Computed values

DFT (PBEsol) predicts that Au substituting for Pt in V6PtIn (space group Pm-3) (1 in 4) has a substitution energy E_sub of 1.43 eV.